Simulation summary

[rev-vdW-DF2//r²SCAN+rVV10] amorphous MoO3 with 4.1 OH/nm² (model of the native oxide on Mo), reaction O-H* + HfCl4 → O-HfCl3* + HCl at a full inhibitor layer of aniline (bound by aniline + OH* → C6H6N* + H2O; 2.7 per nm²), 1.46 nm² cell (remark: not checked against measurements; from a constrained structure, not a true saddle; one patch of a glass that a learned potential made): transition-state energy (relative to the separated reactants) = -0.58 eV, activation barrier (from the adsorbed state) = 0.46 eV, shift of the transition-state energy by the inhibitor (inhibited less uninhibited surface, each at its best site) = -0.09 eV
[rev-vdW-DF2] 2-atom Ta nanocluster on a single-layer 1T-HfS2 nanosheet, lowest form found, unreacted with the surface (remark: the same calculation in r2SCAN+rVV10 missed its lab check; rests on an intact structure that is metastable against reacting with the surface): binding energy per atom against isolated adatoms (positive if bound) = -0.42 eV, energy to detach one atom as an isolated adatom = -0.84 eV, energy per atom relative to the bulk metal = 3.20 eV, binding energy per atom against free atoms (positive if bound) = 5.05 eV
[HSE06] MgO [Fm-3m], B on Mg's site, charge 0, spin 1/2, about C3v symmetry, nucleus: O with 6 Mg at 2.04 to 2.13 Å, 4.18 Å from the atom with the most spin, mean of 6 alike: principal ¹⁷O hyperfine value (smallest in size) = -4.87 MHz, principal ¹⁷O hyperfine value (middle in size) = -4.90 MHz, principal ¹⁷O hyperfine value (largest in size) = -5.88 MHz, core-polarization part of the isotropic ¹⁷O hyperfine coupling = 0.09 MHz
[r²SCAN ΔSCF on r²SCAN+rVV10 geometries] clean (100) surface of silicon with p(2×2) ordering of buckled dimers, surface Si atom (bonded to 3 Si, and to C of the adsorbate; 0.3 Å below the adsorbate-free surface's top heavy atom; one of 4 alike) beside intact adsorbed thiophene, coverage 0.85 per nm² (remark: its lab check passed, but had no case like this): core-level Si 2p3/2 binding energy (from the vacuum level of the adsorbate-free surface, calibrated to one measured line) = 104.25 eV, core-level Si 2p3/2 binding-energy shift (relative to the substrate's own line) = 0.00 eV, initial-state part of the Si 2p3/2 shift (relative to the substrate's own line) = -0.12 eV, final-state (screening) part of the Si 2p3/2 shift (relative to the substrate's own line) = 0.12 eV
[r²SCAN-D4//ωB97X-D3(BJ)] dissociative ionization of gaseous TiF4(PH3) to TiF4⁺ + PH3 + 2e⁻ by electron impact (remark: not checked against measurements): thermochemical threshold energy at 0 K = 14.53 eV
[transition-state theory on ωB97M-V//r²SCAN+rVV10] amorphous SiO2 with 4.1 OH/nm², reaction O-H* + HfCp(NMe2)3 → O-Hf(C5H5)(NMe2)2* + HNMe2 (HfCp(NMe2)3 = (cyclopentadienyl)tris(dimethylamido)hafnium) at a full inhibitor layer of acetic acid (bound by AcOH + OH* → C2H3O2* + H2O; 3.4 per nm²), less one molecule per cell,, 1.45 nm² cell, gas at 10 Pa (remark: not checked against measurements; from a constrained structure, not a true saddle; one patch of a glass that a learned potential made; the slab has a lower form; with estimated vibrations): log10 of the net rate per site in s⁻¹, ignoring competing reactions (150 °C) = -1.6, log10 of the net rate per site in s⁻¹, ignoring competing reactions (250 °C) = -2.3, log10 of the net rate per site in s⁻¹, ignoring competing reactions (350 °C) = -2.7
[r²SCAN+rVV10//rev-vdW-DF2] CH3Cl* → CH3* + Cl* on the Si-terminated tetragonal WSi2(112) surface (remark: the same calculation in rev-vdW-DF2 missed its lab check): activation barrier from the adsorbed reactant = 0.68 eV, energy of the transition state relative to the gas-phase reactant = 0.27 eV
[rev-vdW-DF2//r²SCAN+rVV10] hydroxylated m-ZrO2(-111) slab carrying 4.5 bridging OH per nm², reaction RuCp2 → Ru(C5H5)* + C5H5* (RuCp2 = bis(cyclopentadienyl)ruthenium), 1.33 nm² cell (remark: not checked against measurements): reaction energy (from the separated reactants to the adsorbed products, with the surface annealed) = 0.73 eV